First-principles data

amorphous InGaZnO4, Zn atom (with a share of the trapped electrons; neighbours O at 1.99, 2.04, 2.04 and 2.19 Å; nearest metal In at 2.67 Å; 2.19 Å from the defect) at an O vacancy holding one H (charge -1; as H on metal; the missing O was bonded to 2 In, 1 Ga and 1 Zn; nearest metals In at 2.1 Å, Ga at 2.1 Å, Zn at 2.2 Å, In at 2.3 Å and Zn at 3.3 Å) | r²SCAN ΔSCF (remark: not checked against measurements; a learned potential made the glass; it may ionize in a larger cell; metals trap two of the electrons, and in HSE06 such forms are almost never as stable as charge +1; without the cell's charged background, about 0.2 eV higher per unit of positive charge) | core-level Zn 2p binding-energy shift (relative to its element's mean in the defect-free film): -0.41 eV